Simulation summary

freestanding (011)-oriented HfO2 thin film 8 cation layers thick, cut from the ferroelectric orthorhombic Pca2_1 phase, polar axis c, with 2 × (F⁻ added on the positive face and O replaced by F on the negative face) per 37 Å² cell; HSE06 on r2SCAN+rVV10 geometries (remark: not checked against measurements; it may have no barrier to the lower form; only metastable; the k-mesh can miss a band edge); electron affinity (from the bulk band edge, polarization's positive face) 0.80 eV; electron affinity (from the bulk band edge, polarization's negative face) 0.40 eV
substrate-free ZrO2 film 5 cation layers thick, cut parallel to the (111) plane of the cubic Fm-3m crystal, at +1.5% biaxial strain, bare, held to its symmetry; one-shot HSE06 on r2SCAN+rVV10 orbitals and geometries (remark: not checked against measurements; keeps its phase only while its symmetry is held; the k-mesh can miss a band edge); electron affinity (from the bulk band edge, mean of both faces) 2.70 eV
isolated slab with 6 metal-atom layers built from bulk non-polar Pbcn Hf0.5Zr0.5O2 in the (001) orientation, indexed on a 5.0 × 5.7 × 5.2 Å cell, Hf and Zr in alternate planes, with 2 H2O taken up on each face per 28 Å² cell; r2SCAN+rVV10 (remark: not checked against measurements; sensitive to the arrangement of H; the k-mesh can miss a band edge); electron affinity (from the bulk band edge, mean of both faces) 1.94 eV